Q: What does revTPSS give for Ta2RuSi2 [P4/mbm]?
A: The formation energy from the elements is -0.65 eV atom⁻¹.

Task: estimate the PBEsol result for ordered Sr0.25Ca0.75O3 [C2, #5].
Answer: V/N 12.5 Å³ per atom

Task: estimate the PBEsol result for AuNa4H3 [Fmmm, #69].
Answer: formation energy from the elements -0.09 eV atom⁻¹

Task: estimate the HSE12s result for Co2CuIn4 [C2/m] (on the lattice of Co2CuAl4).
Answer: mean density of states in a window of roughly ±0.2 eV centred on EF 0.198 states/eV per atom, spin polarization near the Fermi level -9.13 % and largest atomic spin magnetic moment 1.690 Bohr magnetons